With HSE06, we obtain for interstitial Mo in Si2CN4 (Aea2) (with the pure elements as reservoirs) (remark: a lower state may be missing; a hybrid suits this metal reservoir poorly; not checked against measurements) a defect formation energy at the valence band maximum (q = -1) of 6.62 eV, a defect formation energy at the valence band maximum (q = -2) of 11.64 eV, a defect formation energy at the valence band maximum (q = -3) of 16.99 eV and a defect formation energy at the valence band maximum (q = -4) of 22.44 eV.

With r2SCAN, we obtain for the As_{N}–V_{Ga} center in wurtzite gallium nitride (charge -3, atom: N with 3 Ga at 1.84 to 1.86 Å, 2.2 Å from the defect) a N Bader charge q (ground state) of -1.60 e and a defect-induced change in the Bader charge on nitrogen of 0.01 e.

Calculations on the point defect Ag_{Si} in diamond cubic silicon (charge +1, spin 1, about Cs symmetry, nucleus: Si with 4 Si at 2.34 to 2.38 Å, 6.09 Å from the atom with the most spin) with HSE06 (remark: the ground state is unsure; the isotropic part lacks core polarization) yield a ²⁹Si A-tensor principal component of least magnitude of -1.79 MHz, a ²⁹Si principal hyperfine coupling constant (intermediate in magnitude) of -2.19 MHz and a largest-magnitude principal component of A(²⁹Si) of -5.80 MHz.

Calculations on vanadium (V, which isn't a vacancy) on Si's site in 4H-SiC (P63mc) (4H polytype, charge -1, spin 1, on the quasi-cubic site of Si, about C3v symmetry) with r²SCAN on HSE06 geometries yield a net spin magnetization summed over all C sites of 0.03 electrons, a net spin magnetization summed over all Si sites of 0.15 electrons and a net spin magnetization summed over all V sites of 1.81 electrons.

Calculations on interstitial H paired with Mn substituting for Ru in hexagonal Ru (ruthenium) (P6_3/mmc, No. 194) (separated by 1.91 Å, 4 host atoms adjacent to both, 5 Ru around H, 96-site supercell) with RPBE on rescaled r²SCAN geometries (remark: not checked against measurements; the functionals find different magnetic states) yield a binding energy of the complex (positive if association is favoured) of 0.092 eV.

Calculations on Ga on Si's site next to Sn on Si's site in α-quartz SiO2 (P3221) (charge 0, spin 1/2, about C1 symmetry, nucleus: O with 1 Si at 1.60 Å and 1 Ga at 1.78 Å, 2.68 Å from the atom with the most spin) with HSE06 yield a ¹⁷O HFC principal value Aii (lowest in magnitude) of 0.23 MHz, a ¹⁷O principal hyperfine coupling constant (middle by magnitude) of 0.46 MHz, a largest-magnitude principal value of the ¹⁷O hyperfine tensor of -34.0 MHz and an A_iso^core(¹⁷O) of 9.26 MHz.

With PBEsol on HSE06 geometries, we obtain for the N_{O}–V_{Al} center in theta-alumina (charge -2, spin 1, on the Al site with 4 O at a mean 1.77 Å and the O site with 3 Al at a mean 1.83 Å, about Cs symmetry, nucleus: Al with 4 O at 1.75 to 1.81 Å, 4.05 Å from the atom with the most spin) (remark: the isotropic part lacks core polarization) a ²⁷Al isotropic hyperfine coupling constant of 6.88 MHz and a ²⁷Al anisotropic hyperfine constant b (A∥ = a + 2b) of 0.88 MHz.

Calculations on an O atom (bonded to 4 Zn at 1.94 to 2.16 Å) in amorphous Ga-Zn-O with Ga:Zn = 1:5 (pristine structure from quench run 7) with LAK on r²SCAN geometries (remark: such values missed their lab check; a learned potential made the glass) yield a C_Q (e²qQ/h) of ¹⁷O of 2.39 MHz.

Calculations on the point defect Re_{Al} in wurtzite aluminum nitride (P6_3mc, No. 186) (spin state with total moment 5 μB for defect charge -1 and 4 μB for defect charge -2, metastable form of the defect at charge -2) with r2SCAN (remark: this method missed its lab check) yield an ε(2−/−) − Ev of 4.50 eV and an Ec − ε(2−/−) of 0.41 eV.

With r2SCAN, we obtain for Si migration by the vacancy mechanism in RhSi (Pnma) (self-diffusion, axes b < a < c, rich limits set by the pure elements or spontaneous vacancies, ignoring other compounds) (remark: this method missed its lab check; a lower path may be missing; diffusion in real samples may be far faster) an activation energy of diffusion with equilibrium vacancies, Rh-rich of 2.58 eV and an activation energy of diffusion with equilibrium vacancies, Si-rich of 4.27 eV.

Calculations on the Mo3Si(110) slab with one Pd atom substituted at the Mo site 4.1 Å below its Si-terminated surface with r²SCAN+rVV10 on rescaled rev-vdW-DF2 geometries (remark: the same calculation in rev-vdW-DF2 missed its lab check on pure metals) yield a substitutional energy of Pd at the Mo site (μ_Pd and μ_Mo from the pure solids) of 1.40 eV.

With LAK on r²SCAN geometries, we obtain for a Zn atom (bonded to 4 O; 2.84 Å from the defect) at an O vacancy holding one H (charge +1; as H on metal; the missing O was bonded to 1 In, 2 Ga and 1 Zn; nearest metals Ga at 1.8 Å, Zn at 2.2 Å, In at 2.4 Å, Ga at 3.1 Å and Zn at 3.5 Å) in amorphous oxide with a metal composition of In:Ga:Zn = 2:3:1 (remark: such values missed their lab check; a learned potential made the glass; includes a lasting rearrangement of the glass) a C_Q (e²qQ/h) of ⁶⁷Zn of -22.7 MHz.

Calculations on the Ca_{Zr}–N_{O} center in monoclinic zirconia (P2_1/c, No. 14) (charge +2, spin 1/2, on the O site with 3 Zr at a mean 2.09 Å, about C1 symmetry, nucleus: Zr with 7 O at 2.04 to 2.32 Å, 3.12 Å from the atom with the most spin) with DD-PBE0 on HSE06 geometries (remark: the isotropic part lacks core polarization) yield an anisotropic component (A∥ − A_iso)/2 of the ⁹¹Zr hyperfine tensor of -2.27 MHz.

Calculations on layered hexagonal (held flat) AlN with Li on 4.17% of the cation sites and Si on 8.33% of the cation sites (stress-free, one quasi-random Al42Si4Li2N48 cell) with r²SCAN+rVV10 yield a volume per cation site of 19.21 Å3 and a lattice parameter ratio c/a of 1.255.

Calculations on SiHI2* on Si-terminated PtSi(011) (b < a < c) at a preadsorbed I coverage of 6.3 nm⁻² (surface cell area 1.58 nm²) with optB88-vdW//rev-vdW-DF2 (remark: the same calculation in rev-vdW-DF2 missed its lab check on clean surfaces) yield a formation energy (gas-phase references: HI, SiH4, H2) of -1.09 eV and an E_ads − E_ads(clean surface), positive if weaker of 1.64 eV.

With r²SCAN-D4/SMD//B3LYP-D4, we obtain for the Si-N cleavage reaction in the SiN_x wet etch by aqueous NH3 (model cluster Si(NHSiH3)3-NH2) (1 M etchant, 3 more waters treated explicitly, associative channel) (remark: this method missed its lab check) a G(reactant complex) − G(separated reactants) at 25 °C of 19.5 kJ mol⁻¹, a Gibbs free energy difference ΔG at 25 °C of transition state 1 (Si-O formation accompanied by H transfer) with respect to the sum of the isolated reactants of 56.3 kJ mol⁻¹, a free energy of intermediate 1 (adduct) at 25 °C with respect to the separated reactants of 57.5 kJ mol⁻¹, a ΔG(separated reactants → TS2) at 25 °C (H transfer) of 52.7 kJ mol⁻¹, a ΔG(separated reactants → adduct Int2) at 25 °C of 3.8 kJ mol⁻¹ and a TS3 free energy referenced to the free reactants (Si-N bond making, 25 °C) of 66.9 kJ mol⁻¹.

With ωB97M-V/SMD//B3LYP-D4, we obtain for the aqueous Si(OH)3-N(CH3)SiH3 + F⁻ reaction (Si–N cleavage, SiCN cluster model) (1 M etchant, 3 more waters treated explicitly, associative channel) (remark: this method missed its lab check; ωB97M-V's Si-N barriers are far below those from measured etch rates) a gas-phase electronic component of the free-energy barrier at 25 °C of -85.5 kJ mol⁻¹, a continuum solvation contribution to ΔG‡ at 25 °C of 68.8 kJ mol⁻¹, a zero-point energy contribution to the Gibbs free energy of activation at 25 °C of 10.5 kJ mol⁻¹, a thermal enthalpy term ΔH‡_therm of the Gibbs energy of activation at 25 °C of -9.1 kJ mol⁻¹ and a contribution of the entropy of activation to ΔG‡ at 25 °C (−TΔS‡) of 76.8 kJ mol⁻¹.

Calculations on the reaction TaF5* → TaF4* + F* on Si-terminated TaSi2(10-12) precovered with 13.8 H per nm² (1.53 nm² cell) with r²SCAN+rVV10//rev-vdW-DF2 (remark: the same calculation in rev-vdW-DF2 missed its lab check on clean surfaces' barriers; the layer rearranges into a higher form than its reference, and a lower one may exist) yield a transition-state energy relative to the adsorbed reactant of 0.78 eV and an energy of the activated complex relative to the reactant in the gas phase of 0.10 eV.

Calculations on an O atom (bonded to 3 Ga; 2.96 Å from the defect) at an O vacancy holding two H (charge +2; as one H on metal and a hydroxyl; the missing O was bonded to 2 Ga and 1 Zn; nearest metals Ga at 1.8 Å, Ga at 1.9 Å, Zn at 3.2 Å, Ga at 3.4 Å and Ga at 3.5 Å) in amorphous Ga-Zn oxide (Ga:Zn = 2:1) with r2SCAN (remark: not checked against measurements; a learned potential made the glass; without the cell's charged background, about 0.2 eV higher per unit of positive charge; with the core hole its sign may differ) yield an initial-state O 1s core-level binding energy shift relative to the O average in the defect-free film of 0.53 eV and an initial-state chemical shift of the O 1s XPS binding energy from the same atom's defect-free value of 0.12 eV.

With PBE0-D3(BJ)//ωB97X-D3(BJ), we obtain for gaseous La(NH2)(NEtMe)2 (name: amidobis(ethylmethylamido)lanthanum) (remark: not checked against measurements) a vertical ionisation energy (VIE) of 6.70 eV, an AIE of 6.36 eV, an electron affinity (vertical) of 0.25 eV, an electron affinity E(optimized neutral) − E(optimized anion) of 0.36 eV and a vertical detachment energy of the anion of 0.51 eV.

Calculations on the gas-phase reaction Hf(CH3O)(MeCp)2(CH3) + cyclo[OSiH2OSiH2OSiH2] → Hf(OSiH2OSiH2OSiH2OCH3)(MeCp)2(CH3) (second reactant: a molecular model of a siloxane ring of three Si; surface modeled: silica) with PBE0-D3(BJ)//ωB97X-D3(BJ) (remark: not checked against measurements) yield a ΔrH(298 K) of -59.8 kJ mol⁻¹.

With ωB97M-V/SMD//B3LYP-D4, we obtain for the second transition state in the aqueous cleavage of the In-As bond of InCl2(H2O)-AsH2 (a cluster model of InAs) by H3PO4 (3 further explicit waters, etchant at 1 mol/L, a path on which the metal first binds the new group; at this point: 2 H transfers) a Wiberg index of the scissile In–As bond to the leaving group of 0.72, an intrinsic atomic orbital (IAO) charge on the In center of 1.13 e and an IAO charge on the leaving As of 0.03 e.

Calculations on the point defect Sc_{Ga} in zinc-blende gallium phosphide (atoms exchanged with reservoirs of the pure elements) with r²SCAN with HSE06 band edges (remark: not checked against measurements) yield a defect formation enthalpy with the Fermi energy at midgap of -0.56 eV and a most stable charge state with the Fermi level at midgap of 0.00 e.

With HSE06, we obtain for a V_N–2H complex near the interface of Si3N4 on the polar Al0.25Ga0.75N faces (d = 1.2 Å into a-Si3N4 from the metal-polar (0001) Al0.25Ga0.75N interface (#1)) (remark: one site in one model; this method missed its lab check) an isotropic 69Ga hyperfine splitting constant of the atom bearing the most spin density, in the 0 charge state of 3509.0 MHz.

With optB88-vdW//rev-vdW-DF2, we obtain for the reaction Ni(dmap)2* → Ni(CH3N(CH3)CH2C(CH3)O)(dmap)* + H* on Al/Ni-terminated NiAl(110) precovered with 4.9 Al(CH3) per nm² (1.64 nm² cell, dmap: 1-dimethylamino-2-propoxide) (remark: this method puts whole depositions too far uphill; the layer rearranges into a higher form than its reference, and a lower one may exist; an adsorbed state may be short-lived; close to its periodic image, so may depend on the cell's size) a reaction energy for separately adsorbed reactants and products of 0.61 eV.

Calculations on the antipolar Pbca phase of ZrO2 with 12.5% Ce substitution on the cation sublattice (epitaxial constraint: polar phase (111), biaxial strain +2%, orientation of lowest energy for this phase, 1 SQS, Zr28Ce4O64) with PBEsol (remark: not checked against measurements) yield a theoretical bandgap energy (counting any defect levels) of 2.0 eV.

With r2SCAN, we obtain for a Ga atom (bonded to 4 O; 3.25 Å from the defect) at an O vacancy holding one H (charge -1; as H on metal; the missing O was bonded to 1 In and 2 Ga; nearest metals Ga at 1.7 Å, In at 1.8 Å, Ga at 2.2 Å, Ga at 3.2 Å and Ga at 3.3 Å) in amorphous In-Ga-O with In:Ga = 1:5 (remark: not checked against measurements; a learned potential made the glass; metals trap two of the electrons, and in HSE06 such forms are almost never as stable as charge +1; without the cell's charged background, about 0.2 eV higher per unit of positive charge; with the core hole its sign may differ) an initial-state Ga 1s core-level binding energy shift relative to the Ga average in the defect-free film of -0.12 eV and an initial-state chemical shift of the Ga 1s XPS binding energy from the same atom's defect-free value of -0.01 eV.

Calculations on an O atom (bonded to 3 In and 1 Zn; 2.80 Å from the defect) at an O vacancy holding one H (charge -1; as H on metal; the missing O was bonded to 3 In and 1 Ga; nearest metals Ga at 1.6 Å, In at 1.8 Å, In at 2.3 Å, In at 2.7 Å and In at 3.4 Å) in amorphous oxide with a metal composition of In:Ga:Zn = 3:1:1 with r2SCAN (remark: not checked against measurements; a learned potential made the glass; metals trap two of the electrons, and in HSE06 such forms are almost never as stable as charge +1; without the cell's charged background, about 0.2 eV higher per unit of positive charge; with the core hole its sign may differ) yield an initial-state O 1s core-level binding energy shift relative to the O average in the defect-free film of 0.25 eV and an initial-state chemical shift of the O 1s XPS binding energy from the same atom's defect-free value of 0.24 eV.

Calculations on magnesium and tungsten co-doped tetragonal-phase ZrO2 (P42/nmc), at 6.25% and 6.25% of cation sites, respectively (fully relaxed, single Zr28Mg2W2O64 SQS) with r2SCAN (remark: not checked against measurements; the tetragonal cell is distorted, and is tetragonal only on average) yield a min(apc, bpc, cpc) of 5.083 angstrom, a length of the middle pseudocubic axis of 5.089 angstrom and a length of the longest pseudocubic cell edge of 5.280 angstrom.

With r2SCAN, we obtain for an O atom (of a hydroxyl; neighbours Zn at 2.05 Å (which has 4 O), Zn at 2.06 Å (4 O), Zn at 2.09 Å (4 O); H at 1.005 Å; 1.0 Å from the defect) at interstitial H (charge +1; as a hydroxyl; nearest metals Zn at 2.3 Å, Zn at 2.4 Å, Zn at 2.8 Å, Zn at 2.9 Å and In at 2.9 Å) in amorphous oxide with a metal composition of In:Ga:Zn = 1:3:6 (remark: such values missed their lab check; a learned potential made the glass) a C_Q (e²qQ/h) of ¹⁷O of 4.79 MHz and a η (EFG) of 0.75.

Calculations on gaseous C2H5Br (name: bromoethane) with binary-encounter-Bethe (BEB) theory on G0W0 levels//ωB97X-D3(BJ) (remark: not checked against measurements) yield an electron-impact ionization rate constant (Maxwellian EEDF, Te = 2 eV) of 2.7e-16 m³/s, an electron-impact ionization rate constant (Maxwellian EEDF, Te = 3 eV) of 2.3e-15 m³/s, an electron-impact ionization rate constant (Maxwellian EEDF, Te = 5 eV) of 1.5e-14 m³/s and an electron-impact ionization rate constant (Maxwellian EEDF, Te = 10 eV) of 7.6e-14 m³/s.

With rev-vdW-DF2, we obtain for the reaction Ni(CH2CHCH2)(Cp)* → Ni(CH2CHCH)(Cp)* + H* on Si-terminated NiSi2(111) precovered with 15.6 Ni per nm² (1.15 nm² cell) a transition-state C–H bond length for the bond being broken of 1.72 angstrom, a magnitude of the TS imaginary frequency with the slab atoms held fixed of 697 cm-1, a net Bader charge of the adsorbate at the transition state of -0.80 e and a zero-point energy contribution to the forward activation barrier of -0.14 eV.